DFT results

Compound & System & Theory & QTAIM charge of the Ba atom with the defect in the +1 charge state [e] & QTAIM charge of the Ba atom with the defect in the -1 charge state [e] \\
\hline
alpha-As2Te3 & point defect Ba(As), at the 4i position with 3 Te nearest neighbours at 2.67 Å on average & r2SCAN+rVV10 & 1.37 & 1.29 \\